Computed values

WMo2N3 in P63/mmc, -0.8% biaxial strain in the (0001) plane; PBEsol; cell length a: 2.811 Å; unit-cell parameter c: 17.10 Å; D_calc: 11.86 g/cm3; avg. NN distance r_NN: 2.154 Å; distance from tungsten to the closest atom in its first coordination shell: 2.156 Å; longest center-to-vertex distance in the W coordination polyhedron: 2.156 Å
Ba2LaNbO6 in #225; PBEsol; cell length a: 8.641 Å; D_calc: 6.202 g/cm3; avg. NN distance r_NN: 2.236 Å [observed: a = 8.592 Å (cubic)]